First-principles data

According to GGA-PBE, C15 YFe2 (Fd-3m, cubic) (-4.5% (111) biaxial strain, out-of-plane dimension fixed) has an electronic density of states near the Fermi level (within about 0.2 eV) of 0.857 states/eV per atom, a spin polarization P close to the Fermi level of 3.77 %, a maximum local spin moment of 1.675 Bohr magnetons and an avg. in-plane stress (+ = tension) of -13.53 GPa. When unstrained YFe2 (MgCu2 type, Fd-3m) is measured, the ordered moment is 1.77 μB (for Fe).

At the GGA-PBEsol level, TiNiGeV (Pmn21, orthorhombic) shows an electronic density of states near the Fermi level (within about 0.2 eV) of 1.044 states/eV per atom.

According to GGA-PBEsol, a freestanding sheet of ReSSe (using the WSSe cell parameters) has an electronic density of states near the Fermi level (within about 0.2 eV) of 1.098 states/eV per atom.

At the LDA level, PdNiAgIn2 (P3m1) (-1.5% biaxial strain in the (0001) plane) shows an electronic density of states near the Fermi level (within about 0.2 eV) of 0.513 states/eV per atom.

According to GGA-PBE, In2CuSn (Fm-3m) (on the lattice of Ag2CuSn) (remark: doubtful) has an electronic density of states near the Fermi level (within about 0.2 eV) of 0.449 states/eV per atom and an average electron speed at the Fermi level of 9.560 10⁵ m/s.

According to r²SCAN, Ni4HCl (P2/m) has an electronic density of states near the Fermi level (within about 0.2 eV) of 0.825 states/eV per atom, a spin polarization P close to the Fermi level of -84.09 % and a maximum local spin moment of 0.698 Bohr magnetons.

At the GGA-PBEsol level, TiCrP (P-62m, hexagonal) shows an electronic density of states near the Fermi level (within about 0.2 eV) of 0.529 states/eV per atom.

According to GGA-PBEsol, NiCoIn (P63/mmc, hexagonal) has an electronic density of states near the Fermi level (within about 0.2 eV) of 1.291 states/eV per atom, a spin polarization P close to the Fermi level of -47.41 % and a maximum local spin moment of 0.740 Bohr magnetons.